DFT results

Formula  Symmetry  System  Theory  Remark  Result
Al3Ag2Ni  P4/mmm, #123  -  LDA  doubtful: it includes the strain energy of another functional's geometry  ΔHf -0.25 eV/atom
Al4CuRu  I422, #97  neutral vacant Cu site, pure-element reservoirs, 24-atom supercell  r2SCAN  -  formation energy 1.10 eV